Computed values

compound & symmetry & case & method & result \\
\hline
Zn4NiCa & P-6m2 & in the unit cell of CaNiCu4 & HSE06 hybrid DFT & DOS within ~0.2 eV of E_F 0.351 states/eV per atom \\
Sn2CuAuPt4 & Amm2 & - & r2SCAN+rVV10 & DOS within ~0.2 eV of E_F 0.335 states/eV per atom \\
Pd2VHfSi4 & P4/mmm & - & N12 & DOS within ~0.2 eV of E_F 0.550 states/eV per atom; shear modulus (VRH average) 26.17 GPa; polycrystalline Young's modulus (Hill) 75.06 GPa; stiffness matrix element C11 212.9 GPa; stiffness matrix element C12 176.6 GPa; stiffness matrix element C13 175.6 GPa \\
Au2InAg & Pmm2 & - & LAK & DOS within ~0.2 eV of E_F 0.307 states/eV per atom; average Fermi velocity 10.56 10⁵ m/s \\